DFT results

DFT-r2SCAN run on Cu2InBS4 [I-4] finished: volume per atom = 17.5 Å3/atom